Computed values

Y2VPt3 [R-3m] by HSE06 hybrid DFT => average DOS within approximately ±0.2 eV of the Fermi level 0.380 states/eV per atom, spin polarization around the Fermi energy 37.05 %, largest local spin magnetic moment μ_spin 2.382 μB